tantalum vanadium carbide TaV₂C (space group P6₃/mmc); optB88-vdW (remark: doubtful: it includes the strain energy of another functional's geometry); formation energy: -0.3 eV/atom
niobium antimonide NbSb₄ (space group C2/c); DFT-r2SCAN; formation energy: 0.0 eV/atom
cadmium platinum arsenide CdPt₅As (space group P4/mmm); DFT-HSE06; formation energy: -0.4 eV/atom
rubidium gallium aluminum oxide Rb₂GaAlO₄ (space group I4̄); TM; formation energy: -2.3 eV/atom
sodium indium iodide NaInI₄ (space group I4̄); r2SCAN+rVV10 (remark: doubtful: it includes the strain energy of another functional's geometry); formation energy: -1.1 eV/atom
HfSeH2 (space group R3m); DFT-r2SCAN; formation energy: -0.9 eV/atom
InSnP (space group F-43m); DFT-PBEsol; formation energy: 0.4 eV/atom
S₄Se₂V₃ (space group P3m1); r2SCAN+D3(BJ); formation energy: -1.0 eV/atom
VRh (space group Pmma); RPA@PBEsol (remark: doubtful: it includes the strain energy of another functional's geometry); formation energy: -0.4 eV/atom
O₇Si₂TaZr (space group C2); DFT-r2SCAN (remark: doubtful: a missing or small moment may come from starting with too little spin, or none); formation energy: -2.8 eV/atom
scandium indium bismuth oxide ScIn₃Bi₂O₄ (space group Amm2); DFT (LDA); formation energy: -1.4 eV/atom
intermetallic YRuGa (space group P6̄m2); DFT-r2SCAN; formation energy: -0.5 eV/atom